## Cu8AgAu (P2/m)
DFT (PBEsol) results
energy of formation: 0.07 eV per atom

## trigonal Cs₂PdNiH₆ (P3̄m1, trigonal)
r2SCAN meta-GGA results
energy of formation: -0.25 eV per atom

## monoclinic MgCd₃S₂TeSe (Pm, monoclinic)
DFT (PBEsol) results
energy of formation: -0.68 eV per atom

## Fe3In2B2 (Cmmm), spins ferromagnetic
r2SCAN meta-GGA results
remark: doubtful: it includes the strain energy of another functional's geometry
energy of formation: 0.09 eV per atom

## RbLiH2Br2Cl2 (C2), C2 order with 44% unlike pairs
vdW-DF-C09 results
remark: doubtful: it includes the strain energy of another functional's geometry
energy of formation: -1.42 eV per atom

## Mg2SiTe4 (I-42m)
r2SCAN meta-GGA results
energy of formation: -0.61 eV per atom

## orthorhombic Zr₃NbSi₂ (Cmcm, orthorhombic)
DFT (PBEsol) results
energy of formation: -0.80 eV per atom

## tetragonal Sr₂FeMoO₆ (P4/mmm, tetragonal)
TPSS results
remark: doubtful: it includes the strain energy of another functional's geometry
energy of formation: -2.30 eV per atom

## RbInBiH (R3m)
PET-OMAD-S (machine-learned potential) results
energy of formation: -0.23 eV per atom

## monoclinic PdAu₂ (C2/m, monoclinic)
DFT (PBEsol) results
energy of formation: -0.08 eV per atom

## MgPb2Zn3Te6 (Pmm2)
SCAN+rVV10 results
remark: doubtful: it includes the strain energy of another functional's geometry
energy of formation: -0.36 eV per atom

## Ag3Pd5 (Imm2)
HSE06 hybrid DFT results
remark: doubtful: it includes the strain energy of another functional's geometry
energy of formation: -0.08 eV per atom

## LaPdPb (P-6m2)
RPA@r2SCAN results
energy of formation: -0.77 eV per atom

## Ca2MnI6 (R-3)
DFT-LDA results
energy of formation: -1.50 eV per atom

## rhombohedral CdSiO₃ (R3̄, rhombohedral)
DFT-LDA results
remark: doubtful: it includes the strain energy of another functional's geometry
energy of formation: -2.49 eV per atom
experimental value: CdSiO3 (monoclinic, P21/c): formation enthalpy = -1189 kJ/mol, or -2.465 eV/atom (298 K)

## trigonal Al₃B₅N₅As₃ (P3m1, trigonal)
r2SCAN+rVV10 results
energy of formation: -0.16 eV per atom

## orthorhombic HfTa₂VO₈ (C222, orthorhombic)
r2SCAN meta-GGA results
energy of formation: -3.16 eV per atom

## Fe4IrCoSi2 (P-4m2)
SevenNet-l3i5 (machine-learned potential) results
energy of formation: -0.44 eV per atom

## orthorhombic CsAuS (Cmcm, orthorhombic)
r2SCAN meta-GGA results
energy of formation: -0.93 eV per atom

## hexagonal Nb₂Cr₃N₅ (P6̄m2, hexagonal)
PET-OMat-S (machine-learned potential) results
energy of formation: -0.68 eV per atom

## monoclinic ordered Mg₀.₂₅Cd₀.₇₅Se (P2₁/m, monoclinic)
optPBE-vdW results
energy of formation: -0.69 eV per atom

## orthorhombic YWO₄ (Cmmm, orthorhombic)
DFT-LDA results
remark: doubtful: it includes the strain energy of another functional's geometry
energy of formation: -2.97 eV per atom

## tetragonal Ba₄Ge₃O₁₀ (I4/mmm, tetragonal)
DFT (PBEsol) results
energy of formation: -2.36 eV per atom

## tetragonal FeAu (P4/mmm, tetragonal)
r2SCAN+rVV10 results
energy of formation: 0.11 eV per atom